Task: estimate the r²SCAN result for ordered Hf0.75Zr0.25Si (Pm).
Answer: Hf 5d electron count per atom (filled states) 3.3, band center ε_5d − EF of occupied Hf states -2.71 eV, Zr 4d electron count per atom (filled states) 3.3, band center ε_4d − EF of occupied Zr states -2.53 eV, Si 3p electron count per atom (filled states) 2.9 and band center ε_3p − EF of occupied Si states -4.06 eV

Task: estimate the r²SCAN result for IrRuV2 (Amm2).
Answer: V 3d electron count per atom (filled states) 3.8, band center ε_3d − EF of occupied V states -2.33 eV, Ru 4d electron count per atom (filled states) 7.3, band center ε_4d − EF of occupied Ru states -2.93 eV, Ir 5d electron count per atom (filled states) 7.9 and band center ε_5d − EF of occupied Ir states -3.73 eV

Q: What does r²SCAN give for ordered ScGa0.5Al0.5 (P4/mmm)?
A: The Sc 3d electron count per atom (filled states) is 2.0, the band center ε_3d − EF of occupied Sc states is -1.95 eV, the Ga 4s electron count per atom (filled states) is 1.2, the band center ε_4s − EF of occupied Ga states is -6.86 eV, the Ga 4p electron count per atom (filled states) is 2.4 and the band center ε_4p − EF of occupied Ga states is -2.77 eV.

Task: estimate the r²SCAN result for K2Zn(SeO4)2·6H2O (P21/c).
Answer: Se 4p electron count per atom (filled states) 1.4, occupied Se 4p band center relative to the valence band maximum -4.92 eV, O 2p electron count per atom (filled states) 5.0 and occupied O 2p band center relative to the valence band maximum -2.62 eV

Q: What does r²SCAN give for Rh2Na2GeO6 (C2/m)?
A: The O 2p electron count per atom (filled states) is 5.0 and the occupied O 2p band center relative to the valence band maximum is -4.25 eV.

Q: What does r²SCAN give for Ir5Ti6Ge (C2/m)?
A: The Ti 3d electron count per atom (filled states) is 2.9, the band center ε_3d − EF of occupied Ti states is -2.59 eV, the Ir 5d electron count per atom (filled states) is 8.0, the band center ε_5d − EF of occupied Ir states is -3.53 eV, the Ge 4s electron count per atom (filled states) is 1.4 and the band center ε_4s − EF of occupied Ge states is -9.74 eV.

Task: estimate the r2SCAN+rVV10 result for C42H18F8O4 (P-1).
Answer: F 2p electron count per atom (filled states) 5.1 and occupied F 2p band center relative to the valence band maximum -7.10 eV

Q: What does r²SCAN give for Li2CeF6 (P-31m)?
A: The Ce 5d electron count per atom (filled states) is 1.1, the occupied Ce 5d band center relative to the valence band maximum is -2.05 eV, the Ce 4f electron count per atom (filled states) is 0.8, the occupied Ce 4f band center relative to the valence band maximum is -0.91 eV, the F 2p electron count per atom (filled states) is 5.5 and the occupied F 2p band center relative to the valence band maximum is -1.13 eV.

Q: What does r²SCAN give for Sc6SiP2S3 (C2/m)?
A: The S 3p electron count per atom (filled states) is 4.8 and the band center ε_3p − EF of occupied S states is -5.08 eV.

Q: What does r²SCAN give for Ag3Cl2F3 (Cm)?
A: The Ag 4d electron count per atom (filled states) is 9.6, the band center ε_4d − EF of occupied Ag states is -2.68 eV, the Cl 3p electron count per atom (filled states) is 5.4, the band center ε_3p − EF of occupied Cl states is -3.25 eV, the F 2p electron count per atom (filled states) is 5.7 and the band center ε_2p − EF of occupied F states is -3.68 eV.

Task: estimate the r²SCAN result for MgZr4SnC2 (P-6m2).
Answer: Zr 4d electron count per atom (filled states) 3.0, band center ε_4d − EF of occupied Zr states -2.35 eV, Sn 5s electron count per atom (filled states) 1.4, band center ε_5s − EF of occupied Sn states -7.57 eV, Sn 5p electron count per atom (filled states) 2.8 and band center ε_5p − EF of occupied Sn states -2.94 eV

Task: estimate the r²SCAN result for AlRhTiMg (F-43m).
Answer: Ti 3d electron count per atom (filled states) 3.0, occupied Ti 3d band center relative to the valence band maximum -1.44 eV, Rh 4d electron count per atom (filled states) 8.4, occupied Rh 4d band center relative to the valence band maximum -2.73 eV, Al 3p electron count per atom (filled states) 2.9 and occupied Al 3p band center relative to the valence band maximum -2.60 eV

Task: estimate the r²SCAN result for LaNi3In6 (Pmmn).
Answer: La 5d electron count per atom (filled states) 2.3, band center ε_5d − EF of occupied La states -2.31 eV, La 4f electron count per atom (filled states) 0.2, band center ε_4f − EF of occupied La states -1.35 eV, Ni 3d electron count per atom (filled states) 8.9 and band center ε_3d − EF of occupied Ni states -1.69 eV

Q: What does r²SCAN give for BaCaBi4O8 (R3m)?
A: The Ba 5p electron count per atom (filled states) is 5.8, the occupied Ba 5p band center relative to the valence band maximum is -12.00 eV, the Bi 6s electron count per atom (filled states) is 1.8, the occupied Bi 6s band center relative to the valence band maximum is -8.92 eV, the Bi 6p electron count per atom (filled states) is 1.4 and the occupied Bi 6p band center relative to the valence band maximum is -4.16 eV.

Task: estimate the r²SCAN result for BaScAs2O8 (C2/m).
Answer: Ba 5p electron count per atom (filled states) 5.9, band center ε_5p − EF of occupied Ba states -9.89 eV, Sc 3d electron count per atom (filled states) 1.1, band center ε_3d − EF of occupied Sc states -2.79 eV, As 4s electron count per atom (filled states) 0.5 and band center ε_4s − EF of occupied As states -7.70 eV

Task: estimate the r²SCAN result for IrRhTa2Ge2 (Pm).
Answer: Ge 4s electron count per atom (filled states) 1.4, occupied Ge 4s band center relative to the valence band maximum -8.84 eV, Ge 4p electron count per atom (filled states) 3.1 and occupied Ge 4p band center relative to the valence band maximum -3.02 eV